DFT results

Crystal & Symmetry & Theory & Electron effective mass [electron masses] & observed \\
\hline
β-arsenic telluride & R3̄m & HSE06 with spin-orbit coupling where it matters, over all directions & 0.10 & As2Te3 (C2/m): electron mass = 0.36 m_e (300 K) \\
wurtsalt ZnZrN₂ & - & HSE06 with spin-orbit coupling where it matters, over all directions & 1.16 & - \\